{"compound": "Sc3In5", "space_group": "Cmmm", "method": "BEEF-vdW", "DOS within ~0.2 eV of EF [states/eV per atom]": 0.623}
{"compound": "MgSnS3", "space_group": "C2/c", "method": "DFT (PBEsol)", "volume [Å³ per atom]": 22.5}